First-principles data

| compound | system | functional | remark | result |
|---|---|---|---|---|
| α-cristobalite SiO2(101) with a single-silanol density of 4.9 nm⁻² | reaction O-H* + Si(OMe)4 → O-Si(OMe)3* + MeOH (first ligand exchange), 1.63 nm² cell | HSE06-D3(BJ)//r2SCAN+rVV10 with a ωB97M-V cluster correction | r2SCAN+rVV10 missed its lab check on barriers; a higher saddle may lie on the way | Ea (from the adsorbed state) 1.26 eV; E(TS) − E(separated reactants) 0.12 eV; activation barrier for the reverse reaction, starting from the adsorbed products 1.15 eV |
| β-Si3N4(0001) with 6.0 NH2 and 6.0 NH per nm² | reaction N-H* + Al(OiPr)3 → N-Al(OiPr)2* + iPrOH (first ligand exchange), 1.50 nm² cell | rev-vdW-DF2//r2SCAN+rVV10 | r2SCAN+rVV10 missed its lab check on barriers | Ea (from the adsorbed state) 1.10 eV; E(TS) − E(separated reactants) -1.04 eV; activation barrier for the reverse reaction, starting from the adsorbed products 0.37 eV |
| Si(110) with a single fluorine atom chemisorbed on each first-layer silicon atom | etch step F2(g) → F (on a further Si) + F (on the site's neighbour Si), with the surface's Si-Si parted (the first reaction of F2 near the Si-Si chain bond of (*Si)(*SiF)2SiF), 1.25 nm² cell | RPBE//r2SCAN+rVV10 | r2SCAN+rVV10 missed its lab check on barriers; a lower path may exist; another bond may react more easily | energy barrier from the adsorbed reactants to the transition state 0.20 eV; ΔE‡ measured from the separated reactants 0.31 eV; reverse barrier 5.87 eV; effective barrier (largest energy rise from an earlier to a later state along the pathway) 0.31 eV |
| Ge(001) 2×1 surface without co-adsorbates | reaction AsH* → As* + H* (decomposition of an adsorbed fragment; the group's H moves to a surface Ge atom that is three or more bonds from its site) bridging neighbouring atoms of two dimers in one row (Ge and Ge), 2.56 nm² cell | rev-vdW-DF2//r2SCAN+rVV10 | r2SCAN+rVV10 missed its lab check on barriers; a spin crossing wasn't calculated; its electronic state is in doubt; other bonds change too; the surface rearranged as it relaxed | forward reaction barrier, Ea,fwd 1.07 eV; reverse barrier 1.33 eV |
| H-covered Si(111) surface, apart from the reacting sites | reaction I* + H* → HI(g) (recombinative desorption) at two neighbouring top atoms (Ge-I and Ge-H), 1.15 nm² cell | r2SCAN+rVV10 | this method missed its lab check on barriers; no saddle was found | forward reaction barrier, Ea,fwd 2.81 eV |
| hydroxylated m-HfO2(001) with 7.6 bridging OH per nm² | reaction O-H* + O-GaMe2* → (O)2GaMe* + CH4 (later ligand exchange; following O-H* + GaMe3 → O-GaMe2* + CH4; the grafted Ga is bonded to two O of the surface), 1.06 nm² cell | rev-vdW-DF2//r2SCAN+rVV10 | r2SCAN+rVV10 missed its lab check on barriers; may be largely strain | barrier height ΔE‡ 1.51 eV; activation barrier for the reverse reaction, starting from the adsorbed products 1.41 eV |
| 4H-SiC(11-20) with all other surface sites terminated by H | reaction SiH2(g) + CH3* → CH2(SiH3)* (insertion in a surface bond) at a surface Si atom, a neighbouring C bears H, 1.07 nm² cell | HSE06-D3(BJ)//r2SCAN+rVV10 with a ωB97M-V cluster correction | not checked against measurements | Ea (from the adsorbed state) 1.00 eV; E(TS) − E(separated reactants) 0.59 eV; reverse barrier 3.18 eV |